Q: What does DFT-r2SCAN give for Ar_i migration in PtAl2 (Fm-3m) (at rest Ar takes a site of Pt and pushes that atom out, at the highest saddle for diffusion in three dimensions, Ar next to 2 Pt and 4 Al, host Al displaced off the lattice sites) (remark: the saddle has a very soft mode, so its vibrations are rough)?
A: The lowest of the three local vibrational mode energies of Ar (host atoms fixed) is 5 meV, the second-lowest of the three local vibrational mode energies of Ar (host atoms fixed) is 12 meV and the highest vibrational mode energy ħω of Ar (host atoms fixed) is 37 meV.

Task: estimate the DFT-r2SCAN result for Ar bound to the Ta vacancy in TaC (Fm-3m) (Ar next to 6 C and 12 Ta).
Answer: lowest of the three local vibrational mode energies of Ar (host atoms fixed) 39 meV, second-lowest of the three local vibrational mode energies of Ar (host atoms fixed) 39 meV and highest vibrational mode energy ħω of Ar (host atoms fixed) 39 meV

Q: What does DFT-r2SCAN give for Ar bound to the Ti vacancy in TiC (Fm-3m) (Ar next to 5 Ti and 9 C, host C displaced off the lattice sites)?
A: The lowest of the three local vibrational mode energies of Ar (host atoms fixed) is 24 meV, the second-lowest of the three local vibrational mode energies of Ar (host atoms fixed) is 37 meV and the highest vibrational mode energy ħω of Ar (host atoms fixed) is 39 meV.

Task: estimate the DFT-r2SCAN result for Ar bound to the Ti vacancy in TiAl (P4/mmm) (Ar next to 4 Ti and 8 Al) (remark: run without spin, though r2SCAN would give the crystal moments).
Answer: lowest of the three local vibrational mode energies of Ar (host atoms fixed) 14 meV, second-lowest of the three local vibrational mode energies of Ar (host atoms fixed) 14 meV and highest vibrational mode energy ħω of Ar (host atoms fixed) 23 meV